Simulation summary

SrTh(PO4)2 (C2)
functional: r2SCAN meta-GGA
m*_DOS (electrons): 22 mₑ
N_C (300 K): 2.7e+21 cm^-3
gap to the next-higher conduction band: 0.01 eV
hole effective mass m_h*: 2.8 mₑ
m_dh*: 3.0 mₑ
effective density of states in the valence band at 300 K: 1.3e+20 cm^-3

La4Bi3Te (I4/mmm)
functional: r2SCAN+rVV10
bulk elastic modulus: 56 GPa

Pd14CuGe (Amm2)
functional: r2SCAN meta-GGA
V/N: 15 A^3/atom

Ni5RuPt4 (P4/mmm, tetragonal)
functional: r2SCAN meta-GGA
absolute value of the spin moment μ_S at the Ru site (SOC included): 0.18 μB
net μ_spin (SOC): 3.38 μB per formula unit

Ho2Te5 (Cmcm, orthorhombic)
functional: r2SCAN+rVV10
V/N: 29 A^3/atom

Hf2AlGe4 (P-4m2, tetragonal)
functional: r2SCAN meta-GGA
calculated E_g (with SOC): 0.00 eV

Sr2Ni4BiSb3 (P-4m2, tetragonal)
functional: r2SCAN meta-GGA
density ρ: 7.72 g/cm^3

Lu2Sc2Si2C (I4/mmm, tetragonal)
functional: r2SCAN meta-GGA
V/N: 20 A^3/atom

Ba10LaBi9O30 (P-1, triclinic)
functional: r2SCAN meta-GGA
heat of formation: -2.1 eV atom⁻¹

KPbAlCl6 (P312, trigonal)
functional: r2SCAN shifted to the HSE06 gap + SOC
lowest photon energy with direct absorption coefficient α_dir ≥ 1 μm⁻¹: 4.47 eV
calculated E_onset − E_g: 0.04 eV
lowest photon energy with direct absorption coefficient α_dir ≥ 10 μm⁻¹: 4.53 eV
direct absorption coefficient at 589 nm: 0.00 per μm
ideal solar cell efficiency η (thickness L = 0.5 μm, direct absorption): 0.0 %

LaAu3Al3 (Pmmn, orthorhombic)
functional: r2SCAN meta-GGA
interband part of Im ε(ω) at a photon energy of 3 eV: 14
interband part of Im ε(ω) at a photon energy of 5 eV: 7.3

Er3CuGeS7 (P63, hexagonal)
functional: r2SCAN meta-GGA
remark: 4f levels left out
energy above the convex hull: 0.0 meV atom⁻¹
density ρ: 5.96 g/cm^3
measured: density = 6.0248 g/cm³ (hexagonal, calculated from X-ray cell)